Calculated properties

Ta (P42/mnm), C migration by the interstitial mechanism, in the fastest direction, nearly isotropic | PBEsol + harmonic transition-state theory on rescaled r²SCAN geometries and vibrations (remark: the same calculation in r2SCAN missed its lab check on diffusivities) | log10 diffusivity (m²/s, T = 100 °C) -19.7 | log10 diffusivity (m²/s, T = 400 °C) -13.5 | log10 diffusivity (m²/s, T = 800 °C) -10.7 | diffusion E_a (local Arrhenius slope, 400 °C) 1.03 eV | log10 D_0 (D_0 in m²/s, T = 400 °C) -5.8
MoSi2 (No. 139), diffusion of interstitial oxygen, in the slowest direction, along [001] | RPBE + harmonic transition-state theory on rescaled r²SCAN geometries and vibrations (remark: not checked against measurements) | log10 diffusivity (m²/s, T = 100 °C) -18.7 | log10 diffusivity (m²/s, T = 400 °C) -12.9 | log10 diffusivity (m²/s, T = 800 °C) -10.4 | diffusion E_a (local Arrhenius slope, 400 °C) 0.94 eV | log10 D_0 (D_0 in m²/s, T = 400 °C) -5.9
additional B atom in a-Al60Ti40, mean over cells, no tunneling | r²SCAN + harmonic transition-state theory (remark: not checked against measurements; a site's energy may be too low, if the glass itself settled; a most stable site has a host atom moved to another place, and a lower one may have been missed; a learned potential made the glass; may be off by several orders of magnitude) | log₁₀[D(25 °C)/(m²/s)] -41.5 | log₁₀[D(100 °C)/(m²/s)] -34.4 | log₁₀[D(400 °C)/(m²/s)] -22.0
MoN (No. 62), diffusion of interstitial chlorine, at rest Cl takes a site of N and pushes that atom out, in the slowest direction, along [001] | r²SCAN + harmonic transition-state theory (remark: not checked against measurements; the small cell strains the interstitial, raising its energy; the small cell strains the saddle, raising its energy; an unconverged hop may be higher; a lower path may have been missed; most of the impurity would be trapped at vacancies, so a measured diffusivity would be lower) | log10 diffusivity (m²/s, T = 100 °C) -74.8 | log10 diffusivity (m²/s, T = 400 °C) -44.3 | log10 diffusivity (m²/s, T = 800 °C) -30.3 | diffusion E_a (local Arrhenius slope, 400 °C) 5.06 eV | log10 D_0 (D_0 in m²/s, T = 400 °C) -6.4